1. one S atom filling a single Co vacancy 0.1 Å beneath the Co/Si-terminated (100) facet of CoSi, off-site relaxation of S: RPBE on rescaled rev-vdW-DF2 geometries (remark: the same calculation in rev-vdW-DF2 missed its lab check on pure metals; metastable, as the impurity lies lower away from the site) segregation energy (from the like site 4.3 Å deep, negative if this site is favored) -4.49 eV
2. Ru in P63/mmc, Re on Ru's site at the I1 stacking fault on (0001): DFT (r2SCAN) (remark: not checked against measurements; the reference site may not be converged) segregation energy (on the site nearest the fault plane, negative if bound) 0.019 eV, segregation energy (on the lowest site near the fault, negative if bound) -0.026 eV
3. SiC in F-43m, N on Si's site at the coherent twin boundary on (111), a rotation twin, charge +1: PBEsol on r2SCAN geometries (remark: not checked against measurements) segregation energy (on the site nearest the fault plane, negative if bound, from the side of the polar fault on which the guest's energy is lower) 0.145 eV, segregation energy (on the lowest site near the fault, negative if bound, from the side of the polar fault on which the guest's energy is lower) -0.002 eV
4. Cu in Fm-3m, Cr on Cu's site at the top of the slip by 1/6[11-2] on (111): RPBE on r2SCAN geometries (remark: not checked against measurements) segregation energy (on the site nearest the fault plane, negative if bound) -0.020 eV
5. gallium arsenide (GaAs) in F-43m, no. 216, B on Ga's site at the extrinsic stacking fault on (111), defect charge of 0: HSE06 on r2SCAN geometries (VASP) (remark: not checked against measurements) segregation energy (on the site nearest the fault plane, negative if bound) -0.002 eV, segregation energy (on the lowest site near the fault, negative if bound) -0.008 eV
6. molybdenum (Mo) in Im-3m, no. 229, Sn on Mo's site at the coherent twin boundary on (112): PBEsol on r2SCAN geometries (remark: not checked against measurements) segregation energy (on the site nearest the fault plane, negative if bound) -0.206 eV
7. B in place of one Ti atom 1.0 Å below the Si-terminated C49-TiSi2(021) surface, axes a < c < b, B relaxes off the site: rev-vdW-DF2 (remark: this method missed its lab check on pure metals; the real surface would probably be partly covered by its own adatoms; a host atom moved far off its site; metastable, as a structure with a displaced host atom lies lower; reference state: a host atom moved far off its site) segregation energy (from the like site 4.5 Å deep, negative if this site is favored) -0.93 eV
8. InP in F-43m, N on P's site at the intrinsic stacking fault on (111), charge 0: HSE06 on r2SCAN geometries (VASP) (remark: not checked against measurements) segregation energy (on the site nearest the fault plane, negative if bound) -0.007 eV, segregation energy (on the lowest site near the fault, negative if bound) -0.013 eV
9. aluminum arsenide (AlAs) in F-43m, no. 216, interstitial Cu at the antiphase boundary on (110), after a lateral shift from the ideal structure, charge state +1: PBEsol on r2SCAN geometries (remark: not checked against measurements) segregation energy (on the lowest site in the fault, negative if bound) -0.122 eV
10. gallium nitride (GaN) in F-43m, no. 216, Zr on Ga's site at the intrinsic stacking fault on (111), defect charge of +1: DFT (r2SCAN) (remark: not checked against measurements) segregation energy (on the site nearest the fault plane, negative if bound, from the side of the polar fault on which the guest's energy is lower) -0.042 eV, segregation energy (on the lowest site near the fault, negative if bound, from the side of the polar fault on which the guest's energy is lower) -0.103 eV
11. rhodium (Rh) in Fm-3m, no. 225, S on Rh's site at the intrinsic stacking fault on (111): RPBE on r2SCAN geometries (remark: not checked against measurements; a lower structure may be missing) segregation energy (on the site nearest the fault plane, negative if bound) -0.145 eV
12. zinc telluride (ZnTe) in F-43m, no. 216, Al on Zn's site at the intrinsic stacking fault on (111), defect charge of +1: PBEsol on r2SCAN geometries (remark: not checked against measurements) segregation energy (on the site nearest the fault plane, negative if bound, from the side of the polar fault on which the guest's energy is lower) -0.004 eV
13. aluminum nitride (AlN) in P63mc, no. 186, Sb on Al's site at the I2 stacking fault on (0001), defect charge of 0: PBEsol on r2SCAN geometries (remark: not checked against measurements; a lower structure may be missing) segregation energy (on the site nearest the fault plane, negative if bound) -0.403 eV